First-principles data

A substitutional sulfur impurity at the oxygen site complexed with a vacancy on the oxygen sublattice in β-Ga2O3 (charge +1, spin 1/2, on the O site with 3 Ga at a mean 1.91 Å and the O site with 3 Ga at a mean 1.91 Å, about C1 symmetry, nucleus: O with 4 Ga at 1.92 to 2.08 Å, 4.23 Å from the atom with the most spin) was studied in DD-PBE0 on HSE06 geometries (remark: this charge is never the stable one), where its isotropic part of the ¹⁷O hyperfine tensor equals -29.5 MHz, its ¹⁷O anisotropic hfi parameter (A∥ − a)/2 equals -3.26 MHz, its electric quadrupole interaction constant eQV_zz/h of O-17 equals -2.68 MHz and its local spin population from Voronoi analysis equals 0.024 electrons. BaSnO3 (space group Pm-3m) (cubic perovskite structure, in tension along [111], other stresses relaxed) was studied in RPBE (remark: the same calculation in r2SCAN missed its lab check; in r2SCAN an instability sets in before the peak), where its ideal tensile strength (first maximum of the true stress) equals 28.8 GPa. A Zn atom (bonded to 3 O and 1 H; to 4 O without the defect; 1.68 Å from the defect) at an O vacancy holding two H (charge +2; as one H on metal and a hydroxyl; the missing O was bonded to 4 Zn; nearest metals Zn at 1.8 Å, Zn at 2.1 Å, Zn at 2.7 Å, Zn at 2.9 Å and Ga at 3.5 Å) in amorphous phase of In-Ga-Zn-O with 1:3:6 cation stoichiometry was studied in r²SCAN (remark: such values missed their lab check; a learned potential made the glass), where its QCC C_Q for Zn-67 equals -10.8 MHz and its quadrupolar asymmetry parameter η_Q equals 0.59. Within r2SCAN+rVV10 + harmonic transition-state theory on rescaled rev-vdW-DF2 geometries and vibrations, nitrogen in-diffusion at the ferromagnetic cobalt(0001) surface (the most weakly bound atom of an adsorbed layer of 4.2 N atoms/nm² (2 per cell), with the others left on the surface, from its most stable site on the surface to that up to 2.15 Å deep) (remark: not checked against measurements; a lower route may have been missed) is found to have a log₁₀[k(200 °C)/s⁻¹] of -5.0, a log₁₀[k(300 °C)/s⁻¹] of -1.9 and a log₁₀[k(400 °C)/s⁻¹] of 0.3. La on Hf's site next to interstitial H in HfO2 (space group Pca21) (charge -2, C1 symmetry, atom: the defect's H, with 2 Hf, 5 O and 1 La as neighbours) was studied in r²SCAN, where its largest eigenvalue of the on-site force-constant matrix (all other atoms held fixed) equals 8.01 eV/Å², its second-largest eigenvalue of the single-atom Hessian (all other atoms frozen) equals 4.98 eV/Å², its on-site IFC (softest axis, other atoms fixed) equals 4.67 eV/Å² and its harmonic zero-point energy difference (H minus D) equals 67 meV. the reaction CCN* → CN* + C* on Pt(111) was studied in optB88-vdW//rev-vdW-DF2 (remark: the same calculation in rev-vdW-DF2 missed its lab check), where its activation barrier relative to the adsorbed reactant equals 1.49 eV. Within ωB97M-V/C-PCM//B3LYP-D4, the aqueous cleavage of the Si-O bond of Si(CH2Cl)(CH3)2-OSiH3 (a cluster model of a silylated oxide or low-k film) by OH⁻ (3 further explicit waters, etchant at 1 mol/L, associative path) (remark: this method missed its lab check; the change with temperature is unreliable) is found to have a log10 of the Eyring rate constant per bond (s⁻¹) at 80 °C and 1 M etchant of 2.2. Within r2SCAN on HSE06 geometries, a substitutional nitrogen impurity at the oxygen site complexed with hydrogen at an interstitial site in hexagonal GeO2 (charge +1, spin 1/2, about C1 symmetry, nucleus: O with 2 Ge at 1.74 to 1.75 Å, 3.16 Å from the atom with the most spin) (remark: in a test radical the isotropic part was over 25% off the all-electron value) is found to have an isotropic part of the ¹⁷O hyperfine tensor of -2.09 MHz and a ¹⁷O anisotropic hfi parameter (A∥ − a)/2 of -3.08 MHz.